Calculated properties

chalcopyrite CuBS2 / HSE06 (remark: doubtful: it includes the strain energy of another functional's geometry) / ΔH_f: -0.45 eV per atom
Ni3PdO4 (#69) / SCAN+rVV10 (remark: doubtful: it includes the strain energy of another functional's geometry) / ΔH_f: -1.06 eV per atom
Nb3CoAl3Si2 (P-62m) / r2SCAN / ΔH_f: -0.52 eV per atom
BaCuGe3 (#107) / LAK (remark: doubtful: it includes the strain energy of another functional's geometry) / ΔH_f: -0.25 eV per atom
Ag3CuAl2 (#156) / PET-OMat-S (machine-learned potential) / ΔH_f: 0.03 eV per atom
W2MoS6 (#8) / rVV10 / ΔH_f: -0.92 eV per atom
In2Al2NAs3 (#156) / PET-MAD-S 1.6 (machine-learned potential) / ΔH_f: -0.30 eV per atom
Y2ZnGe3 (#187) / HSE06 (remark: doubtful: it includes the strain energy of another functional's geometry) / ΔH_f: -0.66 eV per atom
CaMg3Se4 (#221) / PET-OMAD-S (machine-learned potential) / ΔH_f: -1.42 eV per atom
HfAuAl (P-6m2) / r2SCAN / ΔH_f: -0.60 eV per atom
LuMoO4Br (#2) / PBEsol / ΔH_f: -2.45 eV per atom
Sr2CdBiSb (#36) / r2SCAN / ΔH_f: -0.96 eV per atom
Mg2Cd4S3Se3 (#156) / r2SCAN / ΔH_f: -1.04 eV per atom
RuPdInGa (#47) / BEEF-vdW / ΔH_f: -0.29 eV per atom
IrGe2 (#58) / r2SCAN / ΔH_f: -0.23 eV per atom
BeHg4STe4 (#44) / PBEsol / ΔH_f: -0.16 eV per atom